| compound | symmetry | system | method | remark | result |
|---|---|---|---|---|---|
| cyclo[C(CH3)CH2CH2CH2CH2] adsorbed on Al-terminated D0₂₃-ZrAl3(110) | - | - | rev-vdW-DF2 | - | smallest bond length between C of the adsorbate and Al of the surface 2.07 Å; longest C–C bond in the adsorbed species 1.55 Å |
| bare Co(0001) | - | surface Co atom (bonded to H and 9 Co, and to Al of the adsorbate; level with the adsorbate-free surface's top heavy atom) beside the adsorbed product of the step AlHMe2 → AlMe2* + H*, coverage 1.19 per nm² | PBEsol ΔSCF on r2SCAN+rVV10 geometries | its lab check passed, but had no case like this; its calibration, in a metal, may not carry over; the product may have lower forms; about the mean of a spin-split line | Co 2p3/2 BE (vs. EF, one-point calibration to experiment) 778.22 eV |
| Sn_Ti in Ti5Si3(0001) (Si/Ti-terminated, site depth 0.2 Å) | - | - | BEEF-vdW on rescaled rev-vdW-DF2 geometries | the same calculation in rev-vdW-DF2 missed its lab check on pure metals | E_f(Sn_Ti) with μ_Sn from solid α-Sn and μ_Ti from solid Ti 0.20 eV; segregation energy relative to the equivalent site 5.1 Å below the surface (negative if this site is favored) -1.96 eV |
| reaction Ru(tmm)(CO)3* → Ru(CO)3* + tmm* on Ru(0001) precovered with 7.5 CO per nm² | - | 1.59 nm² cell, tmm: trimethylenemethane | harmonic transition-state theory on optB88-vdW//rev-vdW-DF2 | the same calculation in rev-vdW-DF2 missed its lab check on clean surfaces' barriers; a lower path may have been missed; only an estimate, as no saddle converged; may be too fast, as any rise to the separated fragments isn't counted | base-10 logarithm of the forward reaction rate constant in s⁻¹ at 200 °C 2.0; base-10 logarithm of the forward reaction rate constant in s⁻¹ at 300 °C 3.9; base-10 logarithm of the forward reaction rate constant in s⁻¹ at 400 °C 5.3; log10 of the reactive sticking coefficient at 300 °C, neglecting site blocking by the layer 0.0 |
| Cl:Si0.5Ge0.5(100)-2×1 with one terminal Cl on each of the two atoms of every dimer | - | recoil ejection of GeCl from the surface, kick along the outward normal to the group GeCl as a whole, which has 3 Ge-Si bonds to the surface and whose Ge lies 2.09 Å below the highest atom, 1.22 nm² cell at 0 K, one trajectory after a recoil of 7.903 eV | r2SCAN molecular dynamics | - | change in potential energy ΔU at t = 163.48 fs 5.96 eV; change in potential energy ΔU at t = 211.18 fs 6.27 eV |
| orthorhombic TiSi2 (titanium disilicide) | Cmcm | zinc replacing silicon, the lowest of the inequivalent sites, rich limits set by the pure elements or spontaneous vacancies, ignoring other compounds | RPBE on r2SCAN geometries | not checked against measurements | Zn impurity formation energy in the Ti-rich limit, referenced to bulk Zn -0.56 eV; Zn impurity formation energy in the Si-rich limit, referenced to bulk Zn 0.12 eV |
| 4H-silicon carbide | - | pair made of sulfur replacing carbon and the fluorine interstitial, in its lowest form at each charge | HSE06 hybrid DFT | not checked against measurements | lowest principal value of the force dipole tensor at defect charge q = 0 (positive when it dilates the crystal) 24.9 eV; second-largest principal component of the elastic dipole tensor for charge state 0 (positive if the defect expands the lattice) 25.4 eV; largest principal value of the elastic dipole tensor in charge state 0 (positive for lattice expansion) 25.9 eV |
| HCl-induced Ta–N bond rupture in the oxidized tantalum nitride surface model TaO(OH)2-NHTaO(OH)2 under aqueous conditions | - | 3 further explicit waters, etchant at 1 mol/L, its parts already together, a path on which the metal first binds the new group | ωB97M-V/C-PCM//B3LYP-D4 | this method missed its lab check; the change with temperature is unreliable; the metal has fewer neighbors than in many solids, so may react far more easily than its film; the metal may hold too few waters; ωB97M-V's barriers on metals are below measured ones; forms with a further bridge, which can be much lower, were left out | log10 k (Eyring, per bond, k in s⁻¹, 80 °C, 1 M preassociated etchant) 4.5 |